Compound; Symmetry; System; Theory; Result
AuIr3; I4/mmm; -; OFR2; "average DOS within approximately ±0.2 eV of the Fermi level 1.081 states/eV per atom; ⟨vF⟩ 3.910 10⁵ m/s"
B1 LaS; -; -; PBEsol; "average DOS within approximately ±0.2 eV of the Fermi level 0.561 states/eV per atom; Hill-averaged shear modulus GH 43.43 GPa; Young's modulus E in the Hill approximation 112.2 GPa; c11 220.9 GPa; c12 24.59 GPa; c44 23.35 GPa"
TaV7; I4/mmm; at 4 GPa; PBEsol; average DOS within approximately ±0.2 eV of the Fermi level 1.660 states/eV per atom
CeAu2In; Fm-3m; -; LDA; "average DOS within approximately ±0.2 eV of the Fermi level 1.492 states/eV per atom; degree of spin polarisation around EF 39.61 %; largest local magnetic moment (spin contribution) 0.383 μ_B"
NiAs-type IrSn; P63/mmc; +1.5% biaxial strain in the (11-20) plane; LDA (VWN); "average DOS within approximately ±0.2 eV of the Fermi level 0.396 states/eV per atom; ⟨vF⟩ 7.683 10⁵ m/s"
Li8Sn; I4/mmm; -; PBEsol; "average DOS within approximately ±0.2 eV of the Fermi level 0.359 states/eV per atom; c11 42.36 GPa; c12 1.73 GPa; c13 7.91 GPa; c33 50.93 GPa; c44 12.74 GPa"
AlAsBi4Ga4; Imm2; -; PBEsol; average DOS within approximately ±0.2 eV of the Fermi level 0.089 states/eV per atom
Hf3In3Ti2; Immm; -; r2SCAN+SOC; average DOS within approximately ±0.2 eV of the Fermi level 0.742 states/eV per atom